the monoclinic Cr₂Sr₃O₈ (100) surface (space group C2, #5) (12.9 Å film) was studied in SOGGA, where its near-Fermi-level density of states (DOS, window half-width ≈ 0.2 eV) equals 0.569 states/eV per atom, its spin polarisation near the Fermi level equals 99.86 % and its highest spin moment of any atom equals 1.185 μB.

the monoclinic CrP₂ (100) surface (space group C2/m, #12) (10.6 Å film) was studied in r2SCAN, where its near-Fermi-level density of states (DOS, window half-width ≈ 0.2 eV) equals 0.383 states/eV per atom.

Within HSE06, the cubic AgAuMg₂ (110) surface (space group Fm3̄m, #225) (18.5 Å film) is found to have a near-Fermi-level density of states (DOS, window half-width ≈ 0.2 eV) of 0.270 states/eV per atom.

Within r2SCAN+SOC, tetragonal CuZr₈ (space group I4/mmm, #139) is found to have a near-Fermi-level density of states (DOS, window half-width ≈ 0.2 eV) of 1.233 states/eV per atom.

Within LDA, the (010) surface of VTaO4 (space group P21/c) (4.7 Å film) is found to have a near-Fermi-level density of states (DOS, window half-width ≈ 0.2 eV) of 0.461 states/eV per atom, a spin polarisation near the Fermi level of 100 % and a highest spin moment of any atom of 1.700 μB.

Within r2SCAN+D3(BJ), the tetragonal Zn₂CuMgSe₄ (100) surface (space group I4̄2m, #121) (8.4 Å film) is found to have a near-Fermi-level density of states (DOS, window half-width ≈ 0.2 eV) of 0.216 states/eV per atom.

Within vdW-DF-C09, the (10-10) surface of LuIrAl (space group P-62m) (6.0 Å film) (remark: doubtful) is found to have a near-Fermi-level density of states (DOS, window half-width ≈ 0.2 eV) of 0.534 states/eV per atom.

Within r2SCAN+SOC, the (010) surface of BaIn2Ga (space group Amm2) (10.1 Å film) (remark: doubtful) is found to have a near-Fermi-level density of states (DOS, window half-width ≈ 0.2 eV) of 0.440 states/eV per atom.

Within LDA, the (10-11) surface of PdCu2Sn4 (space group R-3m) (7.3 Å film) is found to have a near-Fermi-level density of states (DOS, window half-width ≈ 0.2 eV) of 0.409 states/eV per atom.

Within HSE06, the tetragonal Co₂CaSiP (100) surface (space group I4mm, #107) (3.8 Å film) is found to have a near-Fermi-level density of states (DOS, window half-width ≈ 0.2 eV) of 0.448 states/eV per atom.

monoclinic PdIrSi₂ (space group P2₁/m, #11) was studied in PBEsol, where its near-Fermi-level density of states (DOS, window half-width ≈ 0.2 eV) equals 0.230 states/eV per atom.

the orthorhombic Ni₂CoMo₃Si₃ (010) surface (space group Imm2, #44) (8.1 Å film) was studied in r2SCAN, where its near-Fermi-level density of states (DOS, window half-width ≈ 0.2 eV) equals 0.554 states/eV per atom.

the tetragonal Ag₄Au (101) surface (space group I4/mmm, #139) (8.5 Å film) was studied in HSE06, where its near-Fermi-level density of states (DOS, window half-width ≈ 0.2 eV) equals 0.284 states/eV per atom.

Within r2SCAN, the orthorhombic PtTa (001) surface (space group Pmma, #51) (14.9 Å film) is found to have a near-Fermi-level density of states (DOS, window half-width ≈ 0.2 eV) of 0.805 states/eV per atom.

the orthorhombic Al₅Pd₆ (001) surface (space group Immm, #71) (19.3 Å film) was studied in v2-sregTM, where its near-Fermi-level density of states (DOS, window half-width ≈ 0.2 eV) equals 0.392 states/eV per atom.

the orthorhombic NiNbSi (001) surface (space group Pnma, #62) (3.5 Å film) was studied in r2SCAN, where its near-Fermi-level density of states (DOS, window half-width ≈ 0.2 eV) equals 0.713 states/eV per atom.